First-principles data

crystal & case & method & remark & binding energy of the Ta 4f7/2 photoemission line (zero at the Fermi level, calibrated using one measured line) [eV] & Ta 4f7/2 relative binding energy (substrate line set to zero) [eV] \\
\hline
clean Ta(110) & surface Ta atom (bonded to H and 10 Ta, and to Ge of the adsorbate; 0.1 Å above the adsorbate-free surface's top heavy atom; one of 2 alike) beside reacted GeH4 (split into GeH (on Ta) and 3 × H (on Ta)), 0.81 nm⁻² coverage & PBEsol ΔSCF on r2SCAN+rVV10 geometries & its lab check passed, but had no case like this; other products may be lower & 21.89 & 0.32 \\